Computed values

Formula  Symmetry  Case  Theory  Remark  Result
AuCoO2  R-3m  neutral O vacancy, 28-atom cell, from the pure elements  r2SCAN  -  ΔEf 3.2 eV
BaZrWN4  P21/m  (100) surface, 10.9 Å film  HSE12s  -  calculated direct band gap 2.388 eV
HfSn3S4Se4  No. 1  Te replacing S (site 1 of 3), substitution level 1/12  SCAN+rVV10  -  calculated largest eigenvalue gap in the neighborhood of the Fermi level 0.464 eV; calculated energy of the lowest unoccupied state relative to the highest occupied state 0.464 eV
AuCu2GeTe4  No. 121  -  HSE06  -  density of states N(E) averaged over approximately EF ± 0.4 eV 0.380 states/eV per atom
RbNbI4Cl2  No. 2  -  sX-LDA  doubtful  me* 1.08 m₀
PtNiCu2Al6  No. 8  -  r2SCAN  -  lattice parameter a 12.23 Å; unit-cell parameter b 4.138 Å; lattice parameter c 7.178 Å; theoretical density 6.124 g cm⁻³; mean nearest-neighbour distance 2.437 Å; ∠(a, c) of the conventional cell 125.9 deg
Rh3NiAl6  No. 156  -  HSE06  doubtful: it includes the strain energy of another functional's geometry  formation energy per atom -0.9 eV/atom
CoAgAl2(11-20) slab  No. 164  8.5 Å thick  HSE06  -  magnetization M 0.4 μB/atom
CsSrSbBr6(11-20) slab  No. 149  3.8 Å thick  HSE06  doubtful: the cells may differ in a second way, such as a distortion that only some of them made, so their differences needn't come from the stated change  calculated direct band gap 3.038 eV
HfNbSn  I4/mmm  (001) surface, 15.2 Å film  r²SCAN+rVV10  doubtful: it includes the strain energy of another functional's geometry  surface energy 1.4 J/m²
TaCrGaC  No. 164  Si replacing C (next to 6 Cr), substitution level 1/8  PBEsol  -  ΔE_sub 1.9 eV
LaSe2(100) slab  No. 71  4.3 Å thick  TASK  -  IP 5.1 eV
CaIrO3-type MgSiO3  -  Ni replacing Mg, substitution level 1/10  HSE06  -  lattice parameter a 2.676 Å; unit-cell parameter b 9.111 Å; lattice parameter c 6.665 Å; ⟨d⟩ from the doped site to its 8 NNs 2.229 Å; per-atom volume change ΔV/V0 0.475 %
Ga3BN3P  P3m1  (11-20) surface, 4.8 Å film  r²SCAN+rVV10  doubtful: it includes the strain energy of another functional's geometry  surface energy 1.8 J/m²
tetragonal rutile VO2  -  Sn replacing vanadium, substitution level 1/8  r2SCAN  -  density of states N(E) averaged over approximately EF ± 0.4 eV 0.374 states/eV per atom; spin polarization near the Fermi level 99.80 %; total spin magnetic moment of the cell 7 μB; maximum atom-resolved spin moment 1.186 μB
MnGaGe  No. 129  Cd replacing Ge, substitution level 1/8  r2SCAN  -  density of states N(E) averaged over approximately EF ± 0.4 eV 0.439 states/eV per atom; spin polarization near the Fermi level 6.39 %; total spin magnetic moment of the cell 18.84 μB; maximum atom-resolved spin moment 2.689 μB
orthorhombic LaYO3  -  Lu replacing La, 25% Lu substitution  HSE06  -  calculated largest eigenvalue gap in the neighborhood of the Fermi level 6.022 eV; calculated energy of the lowest unoccupied state relative to the highest occupied state 6.022 eV
MnFe2Ni(11-20) slab  No. 156  3.7 Å thick  r2SCAN  doubtful: the cells may differ in a second way, such as a distortion that only some of them made, so their differences needn't come from the stated change  vacuum work function 3.7 eV
SrSiAs2O8(100) slab  No. 12  3.9 Å thick  PBEsol  -  IP 6.2 eV
CdHg3Se3Te  No. 160  neutral missing Se atom, 32-atom host supercell, chemical potentials taken from the elemental phases  HSE06  doubtful: it includes the strain energy of another functional's geometry  ΔEf 1.7 eV
CsKNa2Te2  No. 99  -  HSE06  -  calculated largest eigenvalue gap in the neighborhood of the Fermi level 2.669 eV; calculated energy of the lowest unoccupied state relative to the highest occupied state 2.669 eV
PtPd3Cu3(10-11) slab  No. 148  11.0 Å thick  r²SCAN+D3(BJ)  -  vacuum work function 4.9 eV
NaCl-type RuH(110) slab  -  5.6 Å thick  PBEsol  -  density of states N(E) averaged over approximately EF ± 0.2 eV 0.757 states/eV per atom
Ti3V  -  (110) surface slab, around 11 angstroms thick, outermost titanium swapped out for zirconium  HSE06  -  vacuum work function 2.9 eV